DFT results

dried amorphous SiO2, with strained, exposed Si and 1.4 free OH per nm², HfCl4 adsorbed, 1.45 nm² cell by r²SCAN+rVV10 (remark: one patch of a glass that a learned potential made; the slab has a lower form) -> change in the cell's dipole moment on adsorption (positive if its positive end points outward) -0.17 e Å, zero-point correction to the adsorption energy 0.04 eV